Calculated properties

crystal & functional & remark & bond dissociation enthalpy at 298 K [kJ/mol] & G(products) − G(reactants) at 298 K and 1 bar [kJ/mol] & G(products) − G(reactants) at 500 K and 1 bar [kJ/mol] & G(products) − G(reactants) at 700 K and 1 bar [kJ/mol] \\
\hline
gas-phase reaction GeMe3(SH) → GeMe3 + SH & ωB97M-V//PBE0-D3(BJ) & not checked against measurements & 348.4 & 305 & 275 & 246 \\